Calculated properties

Q: What does HSE06-D3(BJ)//r2SCAN+rVV10 give for the etch step (*O)3Si(OH) + H2O(g) + H2O(g) → (*O)2Si(OH)2 + *OH + H2O(g) (H2O breaking the Si-O back bond, with a second H2O as the proton's relay) on OH-covered amorphous SiO₂ (4.1 nm⁻²) (Si site with initial Si–O bond lengths of 1.59, 1.61, 1.64 and 1.65 Å, cell area 1.45 nm²) (remark: not checked against measurements; one patch of a glass that a learned potential made; one site of one small amorphous model; the surface is metastable, as it has a lower form)?
A: The total binding energy of the two co-adsorbed molecules before reaction (negative if bound) is -1.34 eV, the reaction energy from the separated reactants to the separated products is -0.93 eV, the best-site net reaction energy including product desorption, relative to the separated reactants is -1.26 eV and the reaction energy to the adsorbed products, referenced to the separated reactants, excluding desorption is -1.61 eV.

Q: What does r2SCAN+rVV10 give for layered hexagonal phase of GaN with a boron cation fraction of 6.25%, constrained to stay flat (unstressed, disorder represented by a single Ga₄₅B₃N₄₈ quasirandom cell)?
A: The cell volume normalised by the number of cation sites is 22.10 Å3 and the axial ratio c/a is 1.516.

Q: What does rev-vdW-DF2 give for the reaction MoO(Cp)* → Mo(Cp)* + O* on Mo(321)?
A: The Mo–O distance in the transition state, breaking bond is 2.51 Å, the modulus of the imaginary harmonic frequency of the transition structure on a rigid slab is 137 cm^-1, the net Bader charge of the adsorbate at the transition state is -1.96 e and the ZPE correction to the forward barrier is -0.06 eV.

Task: estimate the transition-state theory on optB88-vdW//r2SCAN+rVV10 result for the reaction Si-H* + SiH3Cl → Si-SiH3* + HCl on silicon (100) surface, 2×1 dimer reconstruction, with one hydrogen atom on each dimer atom (1.18 nm² supercell, gas pressure 10 Pa) (remark: r2SCAN+rVV10 missed its lab check on sticking probabilities; with estimated vibrations).
Answer: log10(r_net / s⁻¹) per site at 150 °C, competing reactions neglected -15.6, log10(r_net / s⁻¹) per site at 250 °C, competing reactions neglected -12.3, log10(r_net / s⁻¹) per site at 350 °C, competing reactions neglected -10.0 and log10(r_net / s⁻¹) per site at 450 °C, competing reactions neglected -8.4

Q: What does DD-PBE0 give for an O vacancy with one H inside, in amorphous GaZnO (cation ratio Ga:Zn = 1:1) (averaged over sites, E_F = CBM, ½O₂ and ½H₂ references) (remark: a learned potential made the glass; not checked against measurements)?
A: The E_form, charge state +1 is 4.50 eV.

Q: What does optB88-vdW//r2SCAN+rVV10 give for (dimethylamino)dimethyl(3,3,3-trifluoropropyl)silane adsorbed on clean W(110) (slab cell with a surface area of 1.13 nm²) (remark: not checked against measurements)?
A: The molecular adsorption energy (negative if bound) is -1.30 eV.

Q: What does LAK on r2SCAN geometries give for Te-doped 3C-SiC (F-43m, 7.6×10²⁰ cm⁻³, 1.56% of Si sites substituted) (periodic charge-neutral doping, pristine r2SCAN lattice constants, SOC not included) (remark: the same calculation in HSE06 missed its lab check)?
A: The computed bandgap shift upon doping, measured between the host-like band edges is -0.129 eV.

Task: estimate the a collision-limit estimate on ωB97M(2)//PBE0-D3(BJ) with Lindemann falloff result for the gas-phase reaction IrF4 → IrF3 + F (remark: not checked against measurements).
Answer: log10(k_max / s⁻¹) at 300 °C in 100 Pa N₂, with k_max an upper bound on the rate constant -18.2

Q: What does LAK on r2SCAN geometries give for a Ga atom (bonded to 4 O; 3.24 Å from the defect) at interstitial H (charge -1; as H on metal; nearest metals In at 1.7 Å, Zn at 3.0 Å, Ga at 3.2 Å, Zn at 3.4 Å and Zn at 3.5 Å) in amorphous InGaZnO4 (cooled at 270 K/ps) (remark: such values missed their lab check; a learned potential made the glass; usually not the lowest form at this charge)?
A: The gallium-71 quadrupolar coupling C_Q is 14.7 MHz.

Task: estimate the r2SCAN+rVV10 with PBEsol's Born charges and ε∞ result for (In, H) co-doped anatase TiO₂ (1 In_Ti + 1 H_i in 8 f.u.) (clamped single-domain crystal at 0 K, lowest-energy atomic arrangement found, optimized at zero stress, space group Cm, referred to ideal anatase axes a ≤ b) (remark: this method missed its lab check).
Answer: orientationally averaged static dielectric constant 54.3, ε_s along a 75.7, static dielectric tensor component ε_bb 61.7 and zero-frequency relative permittivity for E ∥ c 25.4

Q: What does RPBE//rev-vdW-DF2 give for the reaction CHCHCHCHC* + O* → CHCCHCHC* + OH* on the Ru(10-11) surface (remark: not checked against measurements)?
A: The ΔE_r (each adsorbed species calculated separately) is 0.50 eV.

Q: What does r2SCAN+rVV10 give for aniline adsorbed on 4H-SiC(0001), with one OH on each top Si atom (molecular adsorption, coverage 1.02 nm⁻²) (remark: an idealized termination)?
A: The E_def(surface) is 0.17 eV, the energy cost of distorting the adsorbate from its free geometry to its adsorbed geometry is 0.04 eV, the interaction energy between the distorted adsorbate and distorted surface is -0.85 eV and the adsorption energy contribution from nonlocal vdW correlation is -0.37 eV.

Q: What does LAK on r2SCAN geometries give for an O atom (bonded to 4 In; 3.00 Å from the defect) at interstitial H (charge +1; as a hydroxyl; nearest metals In at 2.7 Å, In at 2.7 Å, In at 2.8 Å, In at 3.1 Å and In at 3.3 Å) in amorphous form of In₂O₃ (remark: such values missed their lab check; a learned potential made the glass; includes a lasting rearrangement of the glass)?
A: The C_Q(¹⁷O) is -3.13 MHz.

Task: estimate the r2SCAN result for Si at the coincidence interface of Mo(001) with TiN(001) (most stable interstitial site, one solute atom per 0.79 nm², matched at 8:9 surface cells, rotated by 45°, TiN strained by -0.7% and -0.7%) (remark: not checked against measurements; an idealized interface, with no sites tried inside the TiN).
Answer: segregation energy from substitutional solution in bulk molybdenum (negative when the solute is bound) -0.18 eV

Q: What does r2SCAN+rVV10 give for Mo(NtBu)2(NMe2)2 adsorbed on bare Cu2O(111) (molecular adsorption, coverage 0.81 nm⁻²)?
A: The E_def(surface) is 1.14 eV, the energy cost of distorting the adsorbate from its free geometry to its adsorbed geometry is 2.24 eV, the interaction energy between the distorted adsorbate and distorted surface is -6.92 eV and the adsorption energy contribution from nonlocal vdW correlation is -1.22 eV.

Q: What does RPBE on r2SCAN geometries give for vacancy-assisted copper migration in hexagonal N1 V1 (No. 187) (on the N sublattice, in a pair with one N vacancy) (remark: the same calculation in r2SCAN missed its lab check; an upper bound)?
A: The activation energy of diffusion at a fixed vacancy concentration is 2.05 eV.